{"compound": "CSe₂ (carbon diselenide)", "space_group": "Pa3̄", "system": "at 2 GPa", "method": "HSE06+D3", "enthalpy relative to the P42/mnm phase [meV atom⁻¹]": -12.71}
{"compound": "CS₂ (carbon disulphide)", "space_group": "Pa3̄", "system": "at 2 GPa", "method": "rVV10", "enthalpy relative to the P42/mnm phase [meV atom⁻¹]": -9.49}
{"compound": "CTe₂ (carbon ditelluride)", "space_group": "Cmce", "system": "at 2 GPa", "method": "HSE", "remark": "doubtful: it includes the strain energy of another functional's geometry", "enthalpy relative to the P42/mnm phase [meV atom⁻¹]": -38.29}
{"compound": "RhIn₃", "space_group": "Cmcm", "system": "at 4 GPa", "method": "PET-MAD-S 1.6 (machine-learned potential)", "enthalpy relative to the P42/mnm phase [meV atom⁻¹]": -24.78}